crystal & system & method & remark & result \\
\hline
PtF6 adsorbed on Si-terminated PtSi(011) (axes b < a < c) & - & RPBE//rev-vdW-DF2 & the same calculation in rev-vdW-DF2 missed its lab check; some starts fell apart, so it may be short-lived & adsorption energy, with more negative values meaning stronger binding -5.53 eV; formation energy referenced to solid Pt and gas-phase HF and H$_{2}$ 3.04 eV \\
amorphous In-Ga-Zn oxide (In:Ga:Zn = 5:1:6) & O atom (bonded to 1 In, 1 Ga and 2 Zn; 3.28 Å from the defect) at an O vacancy (charge 0; the missing O was bonded to 1 In and 3 Zn; nearest metals In at 1.5 Å, Zn at 1.5 Å, Zn at 2.4 Å, Zn at 2.9 Å and In at 3.5 Å) & LAK on r²SCAN geometries & such values missed their lab check; a learned potential made the glass; it may ionize in a larger cell & nuclear quadrupole coupling constant C_Q of ¹⁷O -3.04 MHz \\